DFT results

Within LDA, a trigonal GaAlNP(112̄0) slab (P3m1) (3.5 Å slab) is found to have an E_vac − E_VBM of 5.8 eV.
Within r²SCAN+rVV10, tin substituting for silicon (Sn_Si) in cubic palladium monosilicide (P2₁3) (on 1 of 16 sublattice sites) is found to have an average DOS within approximately ±0.4 eV of the Fermi level of 0.355 states/eV per atom.
an orthorhombic NbPS(001) slab (Immm) (12.0 Å slab) was studied in optB88-vdW (remark: doubtful: it includes the strain energy of another functional's geometry), where its surface energy per unit area equals 1.4 J m-2.
Within PET-MAD-S 1.6 (machine-learned potential), rhombohedral TiTaCN (R3m) is found to have a formation energy per atom of -1.3 eV/atom.
Within TPSS, a neutral C vacancy (4-fold site) in NbSiC2 (P63mc) (32-atom cell, from the pure elements) (remark: doubtful: it includes the strain energy of another functional's geometry) is found to have an E_f of 0.0 eV.
Within rev-vdW-DF2, the (100) surface of YSc4N5 (C2/m) (4.7 Å film) (remark: doubtful: it includes the strain energy of another functional's geometry) is found to have a surface energy per unit area of 3.4 J m-2.
monoclinic SnGeSb₂Te₅ (Cm) was studied in r²SCAN (remark: doubtful: it includes the strain energy of another functional's geometry), where its formation energy per atom equals -0.1 eV/atom.
Within PBEsol, monoclinic lanthanum lutetium oxide (P2₁/m) is found to have a m_e* of 1.32 m_e.